Computed values

amorphous SiO2 with a methylated surface, used as a model of SiOCH, having 2.8 Si-CH3 and 1.4 OH per square nanometer, p-toluidine adsorbed, 1.45 nm² supercell; transition-state theory on optB88-vdW//r2SCAN+rVV10 (remark: not checked against measurements; one patch of a glass that a learned potential made; the slab may have a lower form); k_B T² d ln k_des/dT for molecular desorption at 250 °C: 1.16 eV; log10 of the rate constant for non-dissociative desorption in s⁻¹ at 150 °C: 4.5; log10 of the rate constant for non-dissociative desorption in s⁻¹ at 250 °C: 7.2; log10 of the rate constant for non-dissociative desorption in s⁻¹ at 350 °C: 9.0; log10 of the rate constant for non-dissociative desorption in s⁻¹ at 450 °C: 10.2